Calculated properties

We ran PBEsol on ordered ScSi0.25Ge0.75 (#8) and found that its aggregate compressional wave velocity V_P is 6.269 km s⁻¹, its isotropic aggregate V_S is 3.714 km s⁻¹ and its Debye temperature from elastic constants is 464.5 K. We ran MACE-MPA-0 (machine-learned potential) on CuNi4Hf (#216) and found that its aggregate compressional wave velocity V_P is 5.338 km s⁻¹, its isotropic aggregate V_S is 2.768 km s⁻¹ and its Debye temperature from elastic constants is 395.2 K.